First-principles data

| crystal | symmetry | functional | remark | energy of mixing from HfTiZnN and HfSnZnN in the Cmcm structure [meV/atom] |
|---|---|---|---|---|
| Hf2TiSnZn2N2 | Amm2 | r2SCAN meta-GGA | doubtful: the cell and its end members may not have kept one structure | 265.4 |